formula & symmetry & case & lab value & theory & remark & result \\
\hline
SrIrSi & P213 & - & - & r2SCAN meta-GGA & - & net moment 0.00 μB per atom \\
CsSnBrCl2 & P4/mmm & - & - & HSEsol & - & energy of formation -1.44 eV per atom \\
NaHg2TaBr6 & Fm-3m, #225 & - & - & r²SCAN+rVV10 & - & net moment 0.00 μB per atom \\
lutetium borate (LuBO3) & Cm, #8 & - & - & r2SCAN meta-GGA & - & energy of formation -3.25 eV per atom \\
perovskite SrTaO2N & I4/mcm & - & optical gap = 2.1 eV (perovskite, powder, 298 K, diffuse reflectance onset) & HSE06 hybrid DFT & - & calculated least direct gap 2.04 eV; density 8.11 g/cm³; energy above competing phases 49 meV/atom \\
Y3Mn2Co13 & Cmmm, #65 & - & - & r2SCAN meta-GGA & - & energy of formation -0.10 eV per atom \\
Be2(CO3)F2 & Pba2, #32 & - & - & r2SCAN meta-GGA & - & density 2.24 g/cm³; energy above competing phases 7 meV/atom; cohesive energy 5.78 eV/atom \\
ZrRhB & P6_3/mmc, #194 & - & - & r2SCAN meta-GGA & - & density 7.80 g/cm³; energy above competing phases 385 meV/atom; cohesive energy 6.35 eV/atom; states at Fermi level 0.94 per eV per atom \\
CuZn2Mn3O8 & P-1, #2 & - & - & r2SCAN meta-GGA & - & volume 10.4 Å³ per atom \\
C15 GdIr2 & - & - & - & DFT (PBE) & - & density 16.34 g/cm³; energy above competing phases -164 meV/atom; cohesive energy 6.90 eV/atom; states at Fermi level 0.50 per eV per atom \\
zirconium disilicide (ZrSi2) & Fddd, #70 & - & - & DFT (PBE) & - & bulk modulus 131 GPa \\
FeCrVO7 & R3 & element: Fe & - & PBEsol+U+V & - & mean U by linear response 6.89 eV; mean V to the ligands by linear response 1.63 eV; d share of the valence-band top by PBEsol+U+V 7 % \\
double perovskite La2FeCrO6 & P2_1/c, #14 & - & - & r2SCAN meta-GGA & - & shear modulus 87 GPa; Young's modulus 224 GPa \\
MnRhPtZn & F-43m, #216 & - & - & r2SCAN meta-GGA & - & volume 14.0 Å³ per atom \\
BaAgGe & P-6m2, #187 & - & - & r2SCAN meta-GGA & - & volume 28.9 Å³ per atom \\
Ba2Pt3Cd14 & R-3m, #166 & - & - & r2SCAN meta-GGA & - & net moment 0.00 μB per atom \\
Na4ReN3 & Cc, #9 & - & - & r2SCAN meta-GGA & - & density 4.07 g/cm³; energy above competing phases -16 meV/atom; cohesive energy 3.70 eV/atom \\
KBaHgBi & F-43m & - & - & HSE06 hybrid DFT & - & calculated band gap 1.08 eV \\
arsenic(III) oxide (As2O3) & P-1, #2 & - & As2O3 (arsenolite, Fd-3m): density = 3.865 g/cm³ (X-ray density) & DFT-LDA & - & density 4.10 g/cm³ \\
K2AgInF6 & R-3, #148 & - & - & HSE06 hybrid DFT & - & calculated band gap 3.97 eV \\
potassium bromate (KBrO3) & R3m, #160 & - & density = 3.27 g/cm³ (hexagonal, 298 K) & r2SCAN meta-GGA & - & density 3.28 g/cm³; energy above competing phases 145 meV/atom; cohesive energy 2.81 eV/atom \\
RbCr(CO3)2 & R-3, #148 & - & - & r2SCAN meta-GGA & the magnetic order is undecided & net moment 0.30 μB per atom \\
Mn4Ni3Cu3Ge2 & P-6m2, #187 & - & - & r2SCAN meta-GGA & - & density 7.85 g/cm³; energy above competing phases 0 meV/atom; cohesive energy 4.08 eV/atom; states at Fermi level 0.57 per eV per atom \\
manganese sesquioxide (Mn2O3) & Iba2, #45 & - & Mn2O3 (cubic, Ia-3): formation enthalpy = -959 kJ/mol, or -1.988 eV/atom & r²SCAN+U & - & energy of formation -1.93 eV per atom \\